Calculations on TS1 of GeH(OH)₂-SiH₃ + H2O (Ge–Si scission, NH₃-assisted, aqueous, SiGe cluster model) (3 further explicit waters, etchant at 1 mol/L, associative path; at this point: Ge-O forms and H transfer) with ωB97M-V/SMD//B3LYP-D4 yield a WBI(Ge–Si_leaving) of 0.94, a partial charge on the central Ge from IAO population analysis of 1.00 e, an IAO charge on the leaving Si of 0.40 e and a Ge-O Wiberg bond order (forming bond) of 0.32.
Calculations on the second transition state in the aqueous cleavage of the Ge-Si bond of GeH(OH)2-SiH3 (a cluster model of SiGe) by F⁻ with NH4⁺ (3 further explicit waters, etchant at 1 mol/L, its parts already together, associative path; at this point: Ge-Si breaks) with ωB97M-V/SMD//B3LYP-D4 yield a WBI(Ge–Si_leaving) of 0.12, a partial charge on the central Ge from IAO population analysis of 1.51 e and an IAO charge on the leaving Si of -0.27 e.
With ωB97M-V/SMD//B3LYP-D4, we obtain for the first transition state in the aqueous oxidation of the Ge-Si bond of Ge(OH)2-Si on an edge of a ten-atom cage cut from silicon and capped with H, as on a (100) face, with Si elsewhere (a cluster model of SiGe) by peracetic acid (3 further explicit waters, etchant at 1 mol/L, multistep oxidation; at this point: Si-O forms) a WBI(Ge–Si_leaving) of 0.94, a partial charge on the central Ge from IAO population analysis of 0.85 e and an IAO charge on the leaving Si of 0.14 e.
With ωB97M-V/SMD//B3LYP-D4, we obtain for the first transition state in the aqueous cleavage of the Ge-Si bond of GeH2F-SiH3 (a cluster model of SiGe) by F⁻ (3 further explicit waters, etchant at 1 mol/L, direct path with no adduct; at this point: Ge-F forms, Ge-O forms and Ge-Si breaks) a WBI(Ge–Si_leaving) of 0.22, a partial charge on the central Ge from IAO population analysis of 1.19 e and an IAO charge on the leaving Si of -0.25 e.